Computed values

HISS gives a (110) thin film of Zr3NbPd2 (about 10 Å thick ({110} on the underlying cubic axes)) a D(E) averaged from about 0.2 eV below to about 0.2 eV above E_F of 0.872 states/eV per atom.

DFT-PBEsol gives Ti2NbCo6Al3 (Pmm2) a D(E) averaged from about 0.4 eV below to about 0.4 eV above E_F of 0.757 states/eV per atom.

DFT-PBEsol predicts that a neutral Hf vacancy in NaAu3HfTe4 (P-43m) (36-atom cell) (remark: doubtful: the moment doesn't fit the electron count, so bands are partly filled on this k-mesh) has a M_tot per cell of 1.064 Bohr magnetons and a largest single-site spin moment (m_max) of 0.086 Bohr magnetons.

DFT-r2SCAN gives Fr2WBr6(111) (Fm-3m) (12.3 Å film) a D(E) averaged from about 0.2 eV below to about 0.2 eV above E_F of 1.513 states/eV per atom.

PBEsol+SOC predicts that rock salt NpTe(110) (6.5 Å film) (remark: doubtful) has a net magnetic moment μ of 2.05 Bohr magnetons per atom.

OFR2 predicts that zinc incorporated on the germanium sublattice (ZnGe) in tetragonal MoGe2 (1 in 18) (remark: doubtful: it includes the strain energy of another functional's geometry) has a substitution energy E_sub of 0.39 eV.

DFT-HSE06 predicts that CsRbNiBi2 (Cmcm) has a calculated bandgap of 0.93 eV.

WC predicts that platinum incorporated on the beryllium sublattice (PtBe) in beta-BeO (12.5% Pt) has a M_tot per cell of 1.998 Bohr magnetons and a largest single-site spin moment (m_max) of 1.092 Bohr magnetons.

CHGNet 0.3.0 (machine-learned potential) predicts that W2AlInO8 (C2/c) has a bulk elastic modulus of 166 GPa.

HISS predicts that ordered TaW0.2Mo0.8(110) (P4/mmm) (6.8 Å film) (remark: doubtful) has a D(E) averaged from about 0.2 eV below to about 0.2 eV above E_F of 0.698 states/eV per atom.

rev-vdW-DF2 predicts that ordered As2Te0.5S2.5 (Cm) has a mixing energy relative to As2Te3 and As2S3 in the C2/m structure of 7.738 meV atom⁻¹.

HISS gives gallium incorporated on the indium sublattice (GaIn) in Ni3Au2In2 (R-3m) (25% Ga) (remark: doubtful: this method may have relaxed the cell to another structure than the given one) a D(E) averaged from about 0.4 eV below to about 0.4 eV above E_F of 0.322 states/eV per atom.

TASK predicts that a neutral vacancy on the bromine sublattice (VBr) (6-fold site) in ordered TlBr0.6I0.4 (C2/m) (30-atom cell) has a M_tot per cell of 1 Bohr magnetons and a largest single-site spin moment (m_max) of 0.033 Bohr magnetons.

SOGGA11 gives a neutral O interstitial in KGeO6I (P312) (27-atom cell) a calculated widest gap in the density of states around E_F of 1.921 eV and a calculated energy of the lowest unoccupied state relative to the highest occupied state of 1.921 eV.

SevenNet-l3i5+D3(BJ) (machine-learned potential) predicts that the (110) surface of RbPS3 (Immm) (10.7 Å film) has a surface energy σ of 0.16 J m-2.

DFT-PBEsol gives Hf2O (Pnnm) a ΔH_f of -1.82 eV per atom.